DFT results

crystal, symmetry, case, theory, band gap used in the calculation (HSE06 with spin-orbit coupling) [eV]
BiBaNa, P-62m, -, r2SCAN's bands fitted to HSE06's (with spin-orbit coupling), 0.47
HgCdIn4Se8, F-43m, "temperature: 600, bands: hse06, carriers: holes, doping: 19", r2SCAN's bands fitted to HSE06's (with spin-orbit coupling), 0.56
ordered HgAs0.5P1.5, Pc, "temperature: 600, bands: hse06, carriers: holes, doping: 19", r2SCAN's bands fitted to HSE06's (with spin-orbit coupling), 1.60
AlGaIn2SiTe4, P1, -, r2SCAN's bands fitted to HSE06's (with spin-orbit coupling), 1.74
Zn2GeTe4, I-4, "temperature: 600, bands: hse06, carriers: electrons, doping: 19", r2SCAN's bands fitted to HSE06's (with spin-orbit coupling), 0.70
Sr5Al2Sb6, Pbam, "temperature: 300, bands: hse06, carriers: electrons, doping: 19", r2SCAN's bands fitted to HSE06's (with spin-orbit coupling), 0.52
MgAg2SiTe4, I-42m, "temperature: 600, bands: hse06, carriers: holes, doping: 19", r2SCAN's bands fitted to HSE06's (with spin-orbit coupling), 1.19
InSc3S6, R3, -, r2SCAN's bands fitted to HSE06's (with spin-orbit coupling), 2.38
CuAgB2Se4, I-4, "temperature: 900, bands: hse06, carriers: holes, doping: 19", r2SCAN's bands fitted to HSE06's (with spin-orbit coupling), 2.58
MgSb2Te4, R-3m, "temperature: 600, bands: hse06, carriers: holes, doping: 19", r2SCAN's bands fitted to HSE06's (with spin-orbit coupling), 0.48